Computed values

With DFT-PBEsol, we obtain for a neutral missing N atom (next to 6 Sc) in rhombohedral Y₂Sc₂AlN₅ in R-3m, no. 166 (30-atom supercell) an average outward displacement of the defect's nearest neighbors of 0.107 Å and a largest atomic shift in the host crystal of 0.109 Å.
Calculations on a neutral Ga vacancy in CuPt-ordered InGaAs2 in R3m (28-atom cell) with DFT-PBEsol yield an average outward displacement of the defect's nearest neighbors of -0.273 Å and a largest atomic shift in the host crystal of 0.524 Å.
Calculations on a neutral missing Se atom in rhombohedral Bi₄Te₂Se in R-3m, no. 166 (28-atom supercell) with PBE+D3(BJ) yield an average outward displacement of the defect's nearest neighbors of -0.108 Å and a largest atomic shift in the host crystal of 0.124 Å.
Calculations on a neutral missing C atom in rhombohedral Zr₃CN in R3c, no. 161 (30-atom supercell) with DFT-r2SCAN yield an average outward displacement of the defect's nearest neighbors of 0.054 Å and a largest atomic shift in the host crystal of 0.091 Å.
Calculations on a neutral missing Li atom (site 1 of 6) in orthorhombic Li₇Pb₂ in Cmmm, no. 65 (36-atom supercell) with DFT-r2SCAN yield an average outward displacement of the defect's nearest neighbors of -0.203 Å and a largest atomic shift in the host crystal of 0.344 Å.
With DFT-PBE, we obtain for neutral antisite Nb on the Ti sublattice in orthorhombic TiNbAl₆ in Cmmm, no. 65 (48-atom supercell) an average outward displacement of the defect's nearest neighbors of 0.011 Å and a largest atomic shift in the host crystal of 0.015 Å.
Calculations on a neutral missing O atom (site 8 of 8) in monoclinic Mg₂GaAl₃O₈ in Cm, no. 8 (28-atom supercell) with DFT-PBEsol yield an average outward displacement of the defect's nearest neighbors of -0.129 Å and a largest atomic shift in the host crystal of 0.610 Å.
With DFT-PBEsol, we obtain for a neutral Ba vacancy in Ba2NbTiO6 in P4/mmm (30-atom cell) an average outward displacement of the defect's nearest neighbors of 0.041 Å and a largest atomic shift in the host crystal of 0.190 Å.
With DFT-r2SCAN, we obtain for a neutral Ti vacancy in ZrTi3N4 in Pm-3m (32-atom cell) an average outward displacement of the defect's nearest neighbors of 0.097 Å and a largest atomic shift in the host crystal of 0.115 Å.
Calculations on a neutral missing Zn atom in trigonal MgZnO₂ in P3m1, no. 156 (36-atom supercell) with DFT-PBEsol yield an average outward displacement of the defect's nearest neighbors of 0.285 Å and a largest atomic shift in the host crystal of 0.623 Å.
Calculations on neutral antisite La on the Y sublattice in orthorhombic LaYNi₂C₄ in Pmm2, no. 25 (32-atom supercell) with DFT-PBE yield an average outward displacement of the defect's nearest neighbors of 0.075 Å and a largest atomic shift in the host crystal of 0.139 Å.
With DFT-PBE, we obtain for a neutral Al vacancy in Al2Cu in P-3m1 (27-atom cell) an average outward displacement of the defect's nearest neighbors of -0.027 Å and a largest atomic shift in the host crystal of 0.058 Å.
Calculations on a neutral missing O atom (site 2 of 3) in rhombohedral Al₂O₃ in R3m, no. 160 (35-atom supercell) with DFT-PBE yield an average outward displacement of the defect's nearest neighbors of -0.105 Å and a largest atomic shift in the host crystal of 0.685 Å.
Calculations on a neutral Nb vacancy in 2H-NbS2 in P63/mmc (24-atom cell) with rev-vdW-DF2 yield an average outward displacement of the defect's nearest neighbors of 0.035 Å and a largest atomic shift in the host crystal of 0.067 Å.
Calculations on a neutral missing O atom (site 1 of 6) in tetragonal Pb₃ZrTi₂O₉ in P4mm, no. 99 (30-atom supercell) with DFT-PBE yield an average outward displacement of the defect's nearest neighbors of 0.016 Å and a largest atomic shift in the host crystal of 0.210 Å.
Calculations on a neutral Al vacancy in wurtzite AlAs in P63mc (36-atom cell) with DFT-PBEsol yield an average outward displacement of the defect's nearest neighbors of -0.178 Å and a largest atomic shift in the host crystal of 0.334 Å.
Calculations on a neutral Hg vacancy in Hg2SiO4 in Fddd (28-atom cell) with PBE+D3(BJ) yield an average outward displacement of the defect's nearest neighbors of 0.150 Å and a largest atomic shift in the host crystal of 0.247 Å.
With DFT-PBEsol, we obtain for neutral antisite Ni on the Fe sublattice in hexagonal NiFe in P-6m2, no. 187 (36-atom supercell) an average outward displacement of the defect's nearest neighbors of -0.004 Å and a largest atomic shift in the host crystal of 0.008 Å.
With DFT-r2SCAN, we obtain for a neutral Sb-on-As antisite in Al4AsSb3 in I-42m (32-atom cell) an average outward displacement of the defect's nearest neighbors of 0.145 Å and a largest atomic shift in the host crystal of 0.146 Å.
Calculations on neutral antisite Ru on the Ni sublattice in rhombohedral RuNiGe₄ in R-3m, no. 166 (24-atom supercell) with DFT-PBE yield an average outward displacement of the defect's nearest neighbors of 0.044 Å and a largest atomic shift in the host crystal of 0.047 Å.
With DFT-PBEsol, we obtain for neutral antisite Al on the In sublattice in rhombohedral AlInO₃ in R32, no. 155 (40-atom supercell) an average outward displacement of the defect's nearest neighbors of -0.173 Å and a largest atomic shift in the host crystal of 0.240 Å.
Calculations on a neutral Ir-on-Mo antisite in MoIr in P-6m2 (36-atom cell) with DFT-PBEsol yield an average outward displacement of the defect's nearest neighbors of -0.007 Å and a largest atomic shift in the host crystal of 0.024 Å.
With DFT-PBE, we obtain for neutral antisite In on the Ag sublattice (site 1 of 4) in orthorhombic Ag₆InSn in Pmm2, no. 25 (32-atom supercell) an average outward displacement of the defect's nearest neighbors of 0.030 Å and a largest atomic shift in the host crystal of 0.041 Å.
Calculations on neutral antisite Mg on the Sn sublattice (site 1 of 3) in monoclinic MgSnO₂ in Pm, no. 6 (24-atom supercell) with rev-vdW-DF2 yield an average outward displacement of the defect's nearest neighbors of 0.016 Å and a largest atomic shift in the host crystal of 0.321 Å.